Calculated properties

r2SCAN run on LaYTl2Te4 in P2/m, #10 (remark: doubtful) finished: average ε_∞ = 8.401, mean long-wavelength refractive index = 2.898
HSE06 run on Mg5Hg2S6Se in Imm2 finished: theoretical band gap = 1.77 eV
HSE06 run on Ca2HgNAs in P4/mmm, #123, on the lattice of Ca2HgNSb (remark: without LO-TO splitting) finished: ω_max(Γ) = 438 cm-1
r²SCAN+D3(BJ) run on W4Nb3Mo in Cm, #8, +0.75% biaxial strain in the (001) plane finished: volume per atom = 16.4 Å3/atom
PBEsol run on BeZn2STe2 in P63mc, #186, -3% biaxial strain in the (11-20) plane (remark: without LO-TO splitting) finished: ω_max(Γ) = 605 cm-1
r2SCAN run on Ga3PSb2 in P3m1, #156, at 0.5 GPa finished: relative volume change = -0.808 %
r2SCAN run on Au2CrO2 in P-3m1, #164, +1% biaxial strain in the (0001) plane, other dimensions held finished: theoretical band gap = 0.00 eV
vdW-DF run on AgAuSe2 in C2/m, #12, on the lattice of AgAuS2 (remark: doubtful: it relaxed to a cell whose proportions differ from the given one's by over 8%; without LO-TO splitting) finished: ω_max(Γ) = 213 cm-1